Computed values

[r2SCAN] Pd3AuSb6Te2 (space group R-3): incompressibility = 88 GPa
[r2SCAN+rVV10] KTl15Bi4 (space group P4/mmm): total magnetic moment per atom = 0.00 μB per atom
[HSE06] Li2Ga3N3H2 (space group R3m): total magnetic moment per atom = 0.00 μB per atom
[r2SCANh] AlGe2As (space group Pmn2_1): E_form = -0.29 eV/atom
[isotropic Eliashberg theory in r2SCAN] ScZrC2 (space group R-3m), spin-orbit: if heavy: r2SCAN superconducting transition temperature from isotropic Eliashberg theory including any spin-orbit correction = 1.8 K
[r2SCAN+rVV10] SrBi3 (space group Pm-3m): E_form = -0.51 eV/atom
[r2SCAN] Fe3CoSi4(0001) slab (space group P3_1): specific surface energy = 2.23 J m⁻²
[vdW-DF-cx] Sn2S3 (space group R-3m): E_form = -0.43 eV/atom [measured: Sn2S3 (orthorhombic, Pnma): formation enthalpy -263.6 kJ/mol (298 K)]
[r2SCAN] NaCoAs (space group P4/nmm) (remark: the magnetic order is undecided): largest atomic magnetic moment = 1.16 Bohr magnetons, magnetization = 0.00 T, unsigned degree of spin polarisation at E_F = 0.00 %, E(lowest non-FM order) − E(FM) = -1 meV per magnetic atom
[r2SCAN+rVV10] sulvanite Cu3VS4 (space group P-43m), temperature: 300: lattice thermal conductivity along [001] at 300 K obtained by solving the BTE with r2SCAN force constants = 10.75 W/(m K)
[r2SCAN] Hf3CO4 (space group Cmcm): density ρ = 9.02 g/cc, energy relative to competing phases = 133 meV/atom, cohesion energy = 7.75 eV/atom
[HSE06] Mg2Pd3O8 (space group C2/m): computed VBM–CBM gap = 2.72 eV